DFT results

Compound & Space group & System & Theory & Remark & Surface energy [J/m²] \\
\hline
tetragonal Ca$_{4}$FeO$_{5}$ & I4/m & (110)-oriented surface, 10.4 Å thick film & r2SCAN+rVV10 & doubtful: it includes the strain energy of another functional's geometry & 1.26 \\
tetragonal YNi$_{2}$SiP & I4mm & (100)-oriented surface, 3.9 Å thick film & HSE06 & doubtful: it includes the strain energy of another functional's geometry & 1.71 \\
hexagonal Au$_{2}$Sb & P6$_{3}$/mmc & (11$\bar{2}$0)-oriented surface, 8.3 Å thick film & r²SCAN & - & 0.79 \\
tetragonal AgCu$_{4}$Al$_{2}$ & I4/mmm & (100)-oriented surface, 6.0 Å thick film & r²SCAN & doubtful: the cells may differ in a second way, such as a distortion that only some of them made, so their differences needn't come from the stated change & 1.64 \\
trigonal HgZnSeTe & P3m1 & (11$\bar{2}$0)-oriented surface, 6.4 Å thick film & r²SCAN & - & 0.17 \\
ilmenite-type ZnTiO3 & R-3 & (10-11) surface, 16.7 Å film & PBEsol & - & 1.16 \\
Pd5Ag & P4/mmm & (110) surface, 11.7 Å film & PBEsol & - & 1.78 \\
monoclinic In$_{2}$Al$_{3}$N$_{5}$ & C2 & (100)-oriented surface, 10.9 Å thick film & PBEsol & - & 2.70 \\